{"formula": "methylated a-SiO2 (SiOCH model) with 2.8 Si-CH3 and 1.4 OH per nm²", "case": "reaction O-[C3H9Si]* + AlCl3 → O-AlCl2* + [C3H9Si]Cl at a full inhibitor layer of (dimethylamino)trimethylsilane (bound by SiMe3(NMe2) + H* → SiC3H9* + C2H7N; 0.7 per nm²), A = 1.45 nm², P = 10 Pa", "xc": "transition-state theory on rev-vdW-DF2//r2SCAN+rVV10", "remark": "not checked against measurements; one patch of a glass that a learned potential made; the slab may have a lower form; with estimated vibrations", "Arrhenius activation energy of the reaction from the adsorbed state (250 °C) [eV]": 1.29, "log10 of the rate constant of the reaction from the adsorbed state in s⁻¹ (250 °C)": 0.6, "log10 of the reverse rate constant in s⁻¹ (250 °C)": 1.2, "Arrhenius activation energy of desorption of the gaseous product (250 °C) [eV]": 0.96, "log10 of the rate constant of desorption of the gaseous product in s⁻¹ (250 °C)": 10.0, "log10 of the reaction probability per collision (250 °C)": -8.0}
{"formula": "Si4O5N2 (amorphous)", "case": "one NO molecule, at rest in the lowest-energy site of one cell, centered 2.94 Å from the nearest atom of the pristine glass, shortest contact N–O 2.77 Å", "xc": "r2SCAN+rVV10", "remark": "a learned potential made the glass; the search can miss sites where the gas takes an electron or reacts", "Bader charge of the molecule [e]": -0.03, "share of the free molecule's spin that stays on it": 0.97, "bond length in the molecule [Å]": 1.166, "largest displacement of an atom of the glass [Å]": 0.04, "strain energy of the glass [eV]": 0.00}
{"formula": "electron-induced heterolytic cleavage MoSCl4 → MoCl4⁺ + S⁻ in the gas phase", "xc": "r2SCAN-D4//ωB97X-D3(BJ)", "remark": "not checked against measurements", "thermochemical threshold energy at 0 K [eV]": 9.57}
{"formula": "Ta(NH)Cl3* → TaCl3* + NH* on the N-terminated ε-TaN(10-11) surface", "xc": "rev-vdW-DF2", "remark": "this method puts whole depositions too far uphill", "reaction energy (each species adsorbed separately) [eV]": -0.02}
{"formula": "SiHI on Mo(321)", "xc": "optB88-vdW//rev-vdW-DF2", "remark": "the same calculation in rev-vdW-DF2 missed its lab check; some starts fell apart, so it may be short-lived", "formation energy (against SiH4(g), HI(g) and H2(g)) [eV]": -2.42}
{"formula": "B3-type AlN with Gd at 25% cation-site occupancy", "case": "fully relaxed Al36Gd12N48 supercell, one special quasi-random structure", "xc": "r2SCAN+rVV10", "effective coordination number of Al": 4.0, "mean bond length of Al [Å]": 1.918, "effective coordination number of Gd": 4.0, "mean bond length of Gd [Å]": 2.243, "effective coordination number of N": 3.5, "mean bond length of N [Å]": 1.943}
{"formula": "vacancy-compensated Sr-doped ZrO2 (monoclinic, P21/c) with 6.25% Sr on cation sites and 3.12% vacancies on O sites", "case": "epitaxially strained to the (001) plane of the polar phase at +2% biaxial strain, in its own lowest-energy orientation, single Zr30Sr2O62 SQS", "xc": "r2SCAN+rVV10", "remark": "not checked against measurements; the monoclinic phase is strongly distorted", "mean static permittivity (at fixed strain)": 20.6, "static permittivity normal to the film (at fixed strain, with its long axis in the film's plane and its twofold axis in the film's plane)": 23.3, "mean optical permittivity": 4.74, "lowest principal static permittivity (at fixed strain)": 17.9, "middle principal static permittivity (at fixed strain)": 20.5, "highest principal static permittivity (at fixed strain)": 23.4}
{"formula": "V_O near the interface of Al2O3 with cation-terminated In0.5Ga0.5As(001)", "case": "5.8 Å into the amorphous Al2O3 from interface 1, the upper cation-terminated (001) face of In0.5Ga0.5As against Al2O3, total charge +2, reaction: H in the O vacancy + H on a nearby anion → the vacancy + H2", "xc": "HISS", "remark": "one path at one site in one model; not checked against measurements", "forward barrier [eV]": 0.45, "reverse barrier [eV]": 0.06, "reaction energy (final less initial state) [eV]": 0.40}
{"formula": "XeF2 adsorbed on a free monolayer of MoS2", "case": "coverage 0.72 per nm², intact", "xc": "ωB97M-V//r2SCAN+rVV10", "remark": "not checked against measurements", "adsorption energy (negative if bound) [eV]": -0.30}
{"formula": "amorphous HfO2 with a surface OH density of 6.7 nm⁻²", "case": "Br atom (bonded to Hf, and to Hf of the surface) of intact adsorbed HfBr4, at a coverage of 0.84/nm²", "xc": "PBEsol ΔSCF on r2SCAN+rVV10 geometries", "remark": "its lab check passed, but had no case like this; one small patch, and a learned potential made the glass", "core-level Br 3d5/2 binding energy (from the vacuum level of the adsorbate-free surface, calibrated to one measured line) [eV]": 73.31}
{"formula": "elementary step Al(CH3CH(CH2)CH3)3Br* + ScBr2* → Al(CH3CH(CH2)CH3)2Br* + Sc(CH3CH(CH2)CH3)Br2* on the mixed Al/Sc termination of Al3Sc(111)", "xc": "harmonic transition-state theory on RPBE//rev-vdW-DF2", "remark": "the saddle is only one stage's, and another may be higher; DFT didn't follow the whole path", "log10 of the forward rate constant in s⁻¹ (200 °C, per site at unit coverages)": 10.8, "log10 of the forward rate constant in s⁻¹ (300 °C, per site at unit coverages)": 11.3, "log10 of the forward rate constant in s⁻¹ (400 °C, per site at unit coverages)": 11.6, "log10 of the backward rate constant in s⁻¹ (300 °C, per site at unit coverages)": 4.0}
{"formula": "Ru(0001) clean surface", "case": "reaction Cu(acac)2 → Cu(acac)* + acac* (dissociative adsorption), surface supercell of 1.01 nm²", "xc": "r2SCAN+rVV10", "remark": "crowded by its periodic images; the saddle covers only a later part of the step; the saddle covers only part of the step", "zero-point correction to the activation barrier (from the start of the path) [eV]": -0.01, "zero-point correction to the transition-state energy (relative to the separated reactants) [eV]": -0.07}
{"formula": "zinc-blende ZnS", "sg": "F-43m", "case": "S on Zn's site, charge -1, C1 symmetry, atom: the defect's S, with 1 S as neighbours", "xc": "r2SCAN", "remark": "may depend on the cell's size and k-points", "single-atom (Einstein) wavenumber (stiffest axis, with all other atoms held) [cm-1]": 325, "single-atom (Einstein) wavenumber (middle axis, with all other atoms held) [cm-1]": 177, "single-atom (Einstein) wavenumber (softest axis, with all other atoms held) [cm-1]": 94}
{"formula": "4H-SiC (0001) surface with all dangling bonds capped by H", "case": "reaction SiCl2(g) + H* → SiHCl2* (insertion in a surface bond) at a surface Si atom, surface supercell of 0.98 nm²", "xc": "ωB97M-V//r2SCAN+rVV10", "remark": "not checked against measurements", "activation barrier (from the adsorbed state) [eV]": 0.89, "transition-state energy (relative to the separated reactants) [eV]": 0.58, "reverse barrier [eV]": 1.72, "overall barrier (largest rise from any state to a later one) [eV]": 0.89}
{"formula": "clean Cu(111) surface", "case": "Hf(NO3)4 adsorbed on a full inhibitor layer of acetic acid (bound by AcOH → C2H3O2* + ½ H2; 6.7 per nm²), supercell area of 1.48 nm²", "xc": "r2SCAN+rVV10", "remark": "the adsorbed precursor has a lower state, perhaps behind a barrier", "shortest distance from the molecule's O to an inhibitor's H [Å]": 2.61, "height of the precursor's Hf above the undisturbed layer's top heavy atom [Å]": 3.9, "net Bader charge of the adsorbed molecule [e]": -0.32}
{"formula": "gas-phase dissociative ionization e⁻ + MnCp(NH2) → Mn(NH2) + Cp⁺ + 2 e⁻", "xc": "B2GP-PLYP-D3(BJ)//ωB97X-D3(BJ)", "remark": "not checked against measurements; a ground state's spin is unsure", "thermochemical threshold energy at 0 K [eV]": 11.62}
{"formula": "ZnInGaO4 (indium gallium zinc oxide)", "sg": "R3m", "case": "Au substituting for In, ordered cell, q = +2, no phonon-electron scattering, n_def = 1e20 cm⁻³, isotropic average", "xc": "r2SCAN + T-matrix and Boltzmann transport", "remark": "this method missed its lab check on dopants that give free carriers; the defect's scattering is probably a little low; the change in the bonds probably reaches beyond the atoms calculated; the real, disordered material conducts heat much less well", "lattice thermal conductivity at 300 K (with only the defect's force-constant change) [W/(m K)]": 21.3}
{"formula": "adsorption structure of GeCl4 on bare, non-hydroxylated α-Al2O3(0001)", "case": "adsorbed without dissociation, 0.73/nm²", "xc": "r2SCAN+rVV10", "remark": "at best metastable, as a reacted form is lower in r2SCAN+rVV10", "deformation energy of the surface [eV]": 0.08, "deformation energy of the adsorbate [eV]": 0.09, "interaction energy of the deformed adsorbate and surface [eV]": -0.95, "nonlocal dispersion term of the adsorption energy [eV]": -0.39, "zero-point energy change on adsorption [eV]": 0.02, "highest harmonic wavenumber of the adsorbate [cm-1]": 439}
{"formula": "otherwise bare Si(001)-2×1 with one Ge atom in the nearest like top site that isn't bonded to the site", "case": "reaction BH2* → BH* + H* (decomposition of an adsorbed fragment; the group's H moves to a surface Si atom that is three or more bonds from its site, and its B atom bonds to a surface Si atom that is two bonds from its site) at the two atoms of one dimer (Si-BH2 and Si-H), surface supercell of 2.36 nm²", "xc": "transition-state theory on HSE06-D3(BJ)//r2SCAN+rVV10", "remark": "r2SCAN+rVV10 missed its lab check on barriers; a bare dimer is flat rather than buckled in some state; a spin crossing wasn't calculated; a structure isn't fully relaxed; the surface rearranged as it relaxed", "log10 of the rate constant of crossing the barrier in s⁻¹ (400 °C)": -0.7, "log10 of the rate constant of crossing the barrier in s⁻¹ (600 °C)": 2.6, "log10 of the rate constant of crossing the barrier in s⁻¹ (800 °C)": 4.7, "log10 of the rate constant of crossing the barrier in s⁻¹ (1000 °C)": 6.1}
{"formula": "CCHCHCHC on the mixed aluminum/cobalt-terminated CoAl (110) surface", "xc": "optB88-vdW//rev-vdW-DF2", "remark": "the same calculation in rev-vdW-DF2 missed its lab check", "formation energy (against CH4(g) and H2(g)) [eV]": 4.74}
{"formula": "bare Ru(0001) versus amorphous HfO2 with 6.7 OH per nm²", "case": "initial uptake of MoO2Cl2 after the inhibitor 3-hexyne (100 Pa; a layer with a one-molecule gap in each cell wherever it stays), precursor at 10 Pa", "xc": "transition-state theory on r2SCAN+rVV10 (no better than guessing on published processes)", "remark": "this method missed its lab check on sticking probabilities; first steps on ideal surfaces, not a film's selectivity; one patch of a glass that a learned potential made; the limits are for a further step that takes 1 s or no time; this approach missed its lab check on selectivity; uptake on Ru(0001) is rough", "lower limit of log10 of the uptake rate on Ru(0001) over that on HfO2 (550 °C)": -1.3, "upper limit of log10 of the uptake rate on Ru(0001) over that on HfO2 (550 °C)": 0.0}
{"formula": "wurtzite AlN", "sg": "P63mc", "case": "Al on N's site, charge -1, spin 1/2, about Cs symmetry, nucleus: Al with 3 N at 1.89 to 1.90 Å and 1 Al at 2.25 Å, 2.25 Å from the atom with the most spin", "xc": "HSE06", "remark": "the isotropic part lacks core polarization", "principal ²⁷Al hyperfine value (smallest in size) [MHz]": -24.1, "principal ²⁷Al hyperfine value (middle in size) [MHz]": -25.4, "principal ²⁷Al hyperfine value (largest in size) [MHz]": -27.9}
{"formula": "diamond cubic Si", "sg": "Fd-3m", "case": "S on Si's site next to a vacancy of Si, net spin 1 μB at charge +1 and 0 μB at charge 0", "xc": "DD-r2SCAN", "remark": "the spin is unsure; a lower electronic state was found; such values missed their lab check", "relaxation energy (charge +1, from the geometry of charge 0) [eV]": 0.29, "Huang Rhys factor (charge +1, from the geometry of charge 0)": 18, "effective phonon energy (charge +1, along the +1/0 configuration coordinate) [meV]": 16, "relaxation energy (charge 0, from the geometry of charge +1) [eV]": 0.27, "Huang Rhys factor (charge 0, from the geometry of charge +1)": 18, "effective phonon energy (charge 0, along the +1/0 configuration coordinate) [meV]": 15}
{"formula": "dissociative (e,2e) reaction of gas-phase RhO3 leading to neutral RhO2 and the O⁺ ion", "xc": "r2SCAN-D4//ωB97X-D3(BJ)", "remark": "not checked against measurements; the double hybrid and the other functionals disagree", "thermochemical threshold energy at 0 K [eV]": 17.42}